TiAl₇ in P2/m, no. 10 was studied in EAM (force field) (remark: without LO-TO splitting), where its top zone-centre optical mode equals 301 cm^-1. Within HSE06, Al₅As₄Sb in I-4m2, no. 119 (-1% [001] uniaxial strain) is found to have a calculated bandgap energy of 1.75 eV.